crystal & symmetry & theory & result \\
\hline
monoclinic CeNa₂Rb₂Se₄ & C2/m & r²SCAN+rVV10 shifted to the HSE06 gap & refractive index at long wavelengths 2.24; electronic permittivity 5.04; refractive index at 589 nm 2.91; birefringence at long wavelengths 0.182; birefringence at 589 nm 0.756; onset of direct absorption at 1 per μm 2.04 eV \\
RhPdZnGa & F$\bar{4}$3m, cubic & r2SCAN meta-GGA & electrons per atom (filled shells, Rh 4d) 8.6; band centre from the Fermi level (filled shells, Rh 4d) -2.80 eV; electrons per atom (filled shells, Pd 4d) 9.4; band centre from the Fermi level (filled shells, Pd 4d) -3.96 eV; electrons per atom (filled shells, Zn 3d) 10; band centre from the Fermi level (filled shells, Zn 3d) -7.79 eV \\
monoclinic La₄GeAsI₂ & P2/m & r²SCAN+rVV10 & mean interband ε2 from 800 to 2500 nm 11 \\
ScRu6As4 & P-6m2 & r2SCAN meta-GGA & unscreened plasma energy of free electrons 2.78 eV; least unscreened plasma energy over polarisations 1.94 eV; lowest plasmon 22.52 eV; sunlight absorbed by an opaque piece 44 %; daylight through a 10 nm film 18 %; width of hyperbolic range 0.07 eV \\
Y$_{3}$Al$_{4}$Si$_{6}$ & P$\bar{3}$m1, trigonal & r2SCAN meta-GGA & shear modulus 44.4 GPa; Young's modulus 113 GPa; Poisson ratio 0.28; density 3.51 g/cm³; hydrostatic bulk modulus 84.5 GPa; universal anisotropy index 0.48 \\
Mg$_{4}$Rh$_{7}$As$_{6}$ & Im$\bar{3}$m, cubic & r2SCAN meta-GGA & colour CIELAB (L*) 77; colour CIELAB (a*) 7; colour CIELAB (b*) -2; colour CIELAB (C*) 7 \\
AgRuO$_{3}$ & Pmmm, orthorhombic & r2SCAN meta-GGA & colour CIELAB (L*) 65; colour CIELAB (a*) -1; colour CIELAB (b*) -3; colour CIELAB (C*) 3 \\
V2Co5GaB2 & P4/mbm & r2SCAN meta-GGA & magnetic moment 0.42 μB/atom \\
La$_{4}$MgIn$_{2}$ & R$\bar{3}$m, rhombohedral & r2SCAN meta-GGA & volume 33.5 Å³/atom \\
RhIn$_{3}$ & Cmcm, orthorhombic & r2SCAN meta-GGA & resistivity times mean free path along worst axis 23.0 ×10⁻¹⁶ Ω m² \\
Y2RuSn2 & Ibam & r2SCAN meta-GGA & states at the Fermi level per eV per atom of its element (Y 4d) 0.53; states at the Fermi level per eV per atom of its element (Ru 4d) 0.50; states at the Fermi level per eV per atom of its element (Sn 5s) 0.017; states at the Fermi level per eV per atom of its element (Sn 5p) 0.29 \\
La$_{2}$TiS$_{5}$ & Pnma, orthorhombic & r2SCAN meta-GGA & electron effective mass 5.60 m_e \\